First-principles data

An In self-interstitial (In_i) in indium(III) nitride was studied in HSE06 (remark: further charges may be stable), where its (2+/3+) triple donor level above the valence band equals 0.63 eV, its (2+/3+) triple donor level below the conduction band equals 0.04 eV, its (+/2+) double donor level above the valence band equals 0.66 eV, its (+/2+) double donor level below the conduction band equals 0.02 eV, its (0/+) donor level above the valence band equals 0.67 eV and its (0/+) donor level below the conduction band equals 0.00 eV.
H in an interstitial position (H_i) in SrCa(CO3)2 (Pmc21) was studied in r2SCAN with HSE06 band edges, where its (−/+) transition level above the valence band equals 3.33 eV and its (−/+) transition level below the conduction band equals 3.46 eV.